chalcopyrite CuBSe$_{2}$ in I-42d, (110) surface, film thickness 3.7 Å; r2SCAN; conduction band minimum below the vacuum level 3.68 eV